Simulation summary

Q: What does PBEsol give for Ba16Hf7RuO32 (P4/mmm)?
A: The D_calc is 7.43 g/cm^3 and the energy relative to competing phases is 2 meV per atom.

Task: estimate the r2SCAN result for KTl(CN)4 (potassium tetracyanothallate(III)) (I4_1/a).
Answer: D_calc 2.78 g/cm^3, energy relative to competing phases 496 meV per atom and crystal binding energy relative to isolated atoms 4.91 eV atom⁻¹

Task: estimate the r2SCANh result for Sr16Ge7RuO32 (P1).
Answer: D_calc 5.04 g/cm^3 and energy relative to competing phases 28 meV per atom

In the lab, Ba2SiO4 (Pnma) shows a density of 5.48 g/cm³ (Eu2+-activated phosphor).
Task: estimate the r2SCAN+rVV10 result for orthorhombic barium orthosilicate (Pnma).
Answer: D_calc 5.53 g/cm^3, energy relative to competing phases -83 meV per atom and crystal binding energy relative to isolated atoms 6.28 eV atom⁻¹

Q: What does r2SCAN give for AgCuZnSiTe4 (I-4)?
A: The D_calc is 5.71 g/cm^3, the energy relative to competing phases is 25 meV per atom and the crystal binding energy relative to isolated atoms is 2.96 eV atom⁻¹.

Q: What does r2SCAN give for Y8Sc24N32Cl (C2) (spin-restricted)?
A: The D_calc is 4.70 g/cm^3, the crystal binding energy relative to isolated atoms is 6.32 eV atom⁻¹ and the N(E_F) is 0.055 per eV per atom.

Q: What does optB86b-vdW give for Ba2Zn (I4/mmm)?
A: The D_calc is 4.60 g/cm^3, the energy relative to competing phases is -11 meV per atom and the N(E_F) is 1.15 per eV per atom.

When NaSmGeO4 (Pna21) is measured, the density is 5.13 g/cm³ (single crystal, X-ray density, X-ray diffraction).
Q: What does r2SCAN give for olivine-type NaSmGeO4?
A: The D_calc is 5.07 g/cm^3 and the energy relative to competing phases is -23 meV per atom.

Task: estimate the r2SCAN result for TiNb4C4 (C2/m).
Answer: D_calc 7.12 g/cm^3, energy relative to competing phases 0 meV per atom, crystal binding energy relative to isolated atoms 7.51 eV atom⁻¹ and N(E_F) 0.37 per eV per atom

Task: estimate the r2SCAN+rVV10 result for BaLu2Te4 (Pnma).
Answer: D_calc 6.93 g/cm^3, energy relative to competing phases -43 meV per atom and crystal binding energy relative to isolated atoms 4.79 eV atom⁻¹

Task: estimate the r2SCAN+U result for Ca3CoFe12Ti16O48 (P1).
Answer: D_calc 4.73 g/cm^3 and energy relative to competing phases 45 meV per atom

Task: estimate the r2SCAN result for PrPdIn (P-62m).
Answer: D_calc 8.50 g/cm^3, energy relative to competing phases -48 meV per atom and N(E_F) 0.90 per eV per atom

When Tl2Ba2CuO6 (I4/mmm) is measured, the density is 8.06 g/cm³.
Q: What does r2SCAN give for tetragonal Tl-2201?
A: The D_calc is 7.95 g/cm^3, the energy relative to competing phases is 0 meV per atom, the crystal binding energy relative to isolated atoms is 4.25 eV atom⁻¹ and the N(E_F) is 0.06 per eV per atom.

Experiment gives ZnGa2S4 (I-4) a density of 3.8 g/cm³ (defect chalcopyrite, structure uncertain).
Q: What does r2SCAN+rVV10 give for defect chalcopyrite ZnGa2S4 (I-4)?
A: The D_calc is 3.84 g/cm^3, the energy relative to competing phases is -32 meV per atom and the crystal binding energy relative to isolated atoms is 3.76 eV atom⁻¹.

Q: What does r2SCANh give for LuGa28Al3O48 (P1)?
A: The D_calc is 5.92 g/cm^3 and the energy relative to competing phases is 16 meV per atom.

Task: estimate the r2SCAN result for YCu2Sb2 (P4/nmm).
Answer: D_calc 7.28 g/cm^3, energy relative to competing phases 209 meV per atom, crystal binding energy relative to isolated atoms 3.75 eV atom⁻¹ and N(E_F) 0.24 per eV per atom

Task: estimate the r2SCAN+rVV10 result for Sr2Ta2O7 (strontium pyrotantalate) (Cmcm).
Answer: D_calc 7.05 g/cm^3, energy relative to competing phases -3 meV per atom and crystal binding energy relative to isolated atoms 7.03 eV atom⁻¹

As measured, ErCu3S3 (trigonal, P-3) has a density of 6.2 g/cm³ (direct density measurement).
Task: estimate the HSE06 result for ErCu3S3 (R-3).
Answer: D_calc 6.13 g/cm^3 and energy relative to competing phases -11 meV per atom

Q: What does r2SCAN give for VBO4 (I-4)?
A: The D_calc is 2.48 g/cm^3, the energy relative to competing phases is 17 meV per atom and the crystal binding energy relative to isolated atoms is 6.19 eV atom⁻¹.

Q: What does PBEsol give for orthorhombic ZnGeN2 (Pna21)?
A: The D_calc is 6.09 g/cm^3 and the energy relative to competing phases is -210 meV per atom.

Q: What does r2SCAN give for MgGeTeO6 (P-31c)?
A: The D_calc is 5.49 g/cm^3, the energy relative to competing phases is -5 meV per atom and the crystal binding energy relative to isolated atoms is 4.55 eV atom⁻¹.

Q: What does r2SCAN+rVV10 give for Ba3PtO4 (I4/mmm)?
A: The D_calc is 7.78 g/cm^3 and the crystal binding energy relative to isolated atoms is 5.37 eV atom⁻¹.

Q: What does r2SCAN give for GeRu3O8 (Immm)?
A: The D_calc is 6.76 g/cm^3, the energy relative to competing phases is 28 meV per atom, the crystal binding energy relative to isolated atoms is 5.11 eV atom⁻¹ and the N(E_F) is 0.12 per eV per atom.

Q: What does r2SCAN give for CuCrHfSe4 (Imma)?
A: The D_calc is 6.66 g/cm^3, the energy relative to competing phases is 5 meV per atom and the crystal binding energy relative to isolated atoms is 4.42 eV atom⁻¹.

Q: What does r2SCAN give for Cu2CdSiSe4 (I-42m)?
A: The D_calc is 5.41 g/cm^3, the energy relative to competing phases is -2 meV per atom and the crystal binding energy relative to isolated atoms is 3.43 eV atom⁻¹.

Q: What does r2SCAN+U give for low-temperature clinopyroxene LiVSi2O6?
A: The D_calc is 3.38 g/cm^3 and the energy relative to competing phases is -15 meV per atom.

Q: What does r2SCAN give for Eu3Ge5 (Cmcm)?
A: The D_calc is 7.33 g/cm^3, the energy relative to competing phases is -9 meV per atom, the crystal binding energy relative to isolated atoms is 3.93 eV atom⁻¹ and the N(E_F) is 0.55 per eV per atom.

Task: estimate the PBE0 result for BaAg7Au8F32 (I422).
Answer: D_calc 6.61 g/cm^3 and energy relative to competing phases 41 meV per atom

Task: estimate the r2SCAN result for Cu2PS4 (I-4).
Answer: D_calc 3.67 g/cm^3, energy relative to competing phases 16 meV per atom, crystal binding energy relative to isolated atoms 3.59 eV atom⁻¹ and N(E_F) 0.63 per eV per atom

Task: estimate the r2SCAN result for MoCo (R-3m).
Answer: D_calc 9.90 g/cm^3, energy relative to competing phases 97 meV per atom, crystal binding energy relative to isolated atoms 5.08 eV atom⁻¹ and N(E_F) 0.89 per eV per atom

Task: estimate the r2SCAN+rVV10 result for Hg3Cd8RuTe12 (P1).
Answer: D_calc 6.39 g/cm^3, energy relative to competing phases 122 meV per atom and crystal binding energy relative to isolated atoms 2.37 eV atom⁻¹

As measured, Ga2S3 (Cc) has a density of 3.7 g/cm³ (monoclinic, 298 K) and a cohesive energy of 3.92 eV per atom (heats of formation).
Q: What does r2SCAN+rVV10 give for alpha′-gallium(III) sulfide (Cc)?
A: The D_calc is 3.65 g/cm^3, the energy relative to competing phases is -36 meV per atom and the crystal binding energy relative to isolated atoms is 3.87 eV atom⁻¹.